Re in P63/mmc | DFT-PBEsol | cohesive energy (E_coh) 8.79 eV per atom [observed: Re (hexagonal close-packed, P63/mmc): cohesive energy = 791 kJ/mol (enthalpy of sublimation)]
Pd in Fm-3m | RPBE (remark: this method wrongly makes the bulk metal magnetic) | cohesive energy (E_coh) 3.09 eV per atom [observed: cohesive energy = 3.9 eV per atom (298 K)]
Os in P63/mmc | RPBE | cohesive energy (E_coh) 7.60 eV per atom [observed: cohesive energy = 787 kJ/mol (sublimation enthalpy at 298 K)]
Zr in P63/mmc | DFT-PBEsol | cohesive energy (E_coh) 6.79 eV per atom [observed: Zr (hcp, P63/mmc): cohesive energy = 146 kcal/mol (heat of sublimation)]
V in Im-3m | DFT-PBEsol | cohesive energy (E_coh) 5.97 eV per atom [observed: cohesive energy = 515 kJ/mol (heat of atomization)]
Rh in Fm-3m | r2SCAN+rVV10 | cohesive energy (E_coh) 5.79 eV per atom [observed: cohesive energy = 5.752 eV per atom (sublimation energy)]